First-principles data

An ordered monolayer of the alkyne C12H5F17 (R-C≡CH → RCC* + ½ H2, R = 1H,1H,2H,2H-perfluorodecyl) on pristine (110) facet of Ta (packing density 3.72 molecules/nm², 2 per supercell) was studied in rev-vdW-DF2 (remark: this kind of calculation missed its lab check; such tilts were far too large), where its avg. tail tilt vs. surface normal equals 16 deg.

An ordered monolayer of the amine C18H39N (R-NH2 → RNH2*, R = octadecyl) on pristine (111) facet of Ag (packing density 3.97 molecules/nm², 2 per supercell) was studied in rev-vdW-DF2 (remark: this kind of calculation missed its lab check; such tilts were far too large; not every molecule is bonded to the surface), where its avg. tail tilt vs. surface normal equals 48.5 deg.

Within rev-vdW-DF2, an ordered monolayer of the phosphonic acid C18H39O3P (R-PO(OH)2 → RPO3* + H2, R = octadecyl) on bare Rh(111) (4.6 molecules per nm², 2 per cell) (remark: this kind of calculation missed its lab check; such tilts were far too large) is found to have an avg. tail tilt vs. surface normal of 39.5 deg.

Within rev-vdW-DF2, an ordered monolayer of the thiol C12H26S (R-SH → RS* + ½ H2, R = dodecyl) on bare RuAl(110) surface (packing density 5.32 molecules/nm², 2 per supercell) (remark: this kind of calculation missed its lab check; r2SCAN+rVV10's magnetism here may be an artefact; such tilts were far too large) is found to have an avg. tail tilt vs. surface normal of 27 deg.

An ordered monolayer of the thiol C11H22S (R-SH → RS* + ½ H2, R = undec-10-enyl) on bare Au(111) (5.49 molecules per nm², 2 per cell) was studied in rev-vdW-DF2 (remark: this kind of calculation missed its lab check; without the metal adatoms that real thiolates bind; such tilts were far too large; without the herringbone reconstruction), where its avg. tail tilt vs. surface normal equals 26 deg.